Simulation summary

Formula, Case, Functional, Remark, Result
interstitial B at the coincidence interface of tetragonal WSi2(110) with Si-terminated 3C-SiC(111), "most stable interstitial site, one solute atom per 0.71 nm², matched at 4:9 surface cells, rotated by 0.2°, SiC strained by -1.7% and -2.5%", DFT-r2SCAN, "not checked against measurements; an idealized interface, with no sites tried inside the SiC", segregation energy from an interstitial site in bulk WSi2 (negative if bound) -2.65 eV
interstitial C solute at the symmetric tilt grain boundary of C11b WSi2 with boundary plane (114) and tilt axis [1-10], "best interstitial site found, one segregated atom per 0.82 nm² of boundary plane", DFT-r2SCAN, not checked against measurements, segregation energy from an interstitial site in bulk WSi2 (negative if bound) -3.03 eV
tetragonal WSi2(110)/TiN(111) CSL heterointerface (Ti-terminated TiN) with interstitial F, "one solute per 0.71 nm² of interface, lattice-matched at 4:9 surface cells with a 0.2° twist, mismatch strain of 1.2% and 0.4% taken up by TiN", DFT-r2SCAN, "not checked against measurements; an idealized interface, with no sites tried inside the TiN", segregation energy from an interstitial site in bulk WSi2 (negative if bound) (most stable site) -4.61 eV
interstitial H at the coincidence interface of tetragonal WSi2(110) with Ta-terminated WC-type TaN(0001), "one solute atom per 0.71 nm², matched at 4:9 surface cells, rotated by 0.2°, TaN strained by 3.1% and 2.3%", RPBE, "not checked against measurements; an idealized interface, with no sites tried inside the TaN", segregation energy from an interstitial site in bulk WSi2 (negative if bound) (most stable site) -1.38 eV